DFT results

Formula, Symmetry, System, Theory, Remark, Result
MgPd5Ag4, #123, "(110) surface plane, 6.7-Å-thick slab", HISS, "doubtful: the cells may differ in a second way, such as a distortion that only some of them made, so their differences needn't come from the stated change", work function 4.64 eV
L12 Ag3In, -, -, optB86b-vdW, doubtful, density of states within about 0.4 eV of the Fermi level 0.328 states/eV per atom
ZnGaNO, #26, -, PBEsol, -, formation energy -1.03 eV/atom
Ga2Al3AsSb4, #8, "(010) surface plane, 6.4-Å-thick slab", r²SCAN, -, surface energy 0.66 J/m2